Crystal	Space group	Case	Method	Remark	True stress at 1% elongation [GPa]	True stress at 2.5% elongation [GPa]	True stress at 5% elongation [GPa]	True stress at 7.5% elongation [GPa]	True stress at 10% elongation [GPa]	True stress at 12.5% elongation [GPa]
Ru (ruthenium)	P63/mmc, no. 194	ordered alloy with Y substituting for 1 of 16 Ru atoms, Ru15Y (P-6m2), uncharged cell, stretched in the [0001] direction with all other strains free to relax	r2SCAN	run without spin, though a magnetic state lies lower at the highest stress	4.22	10.1	18.3	24.0	26.8	27.8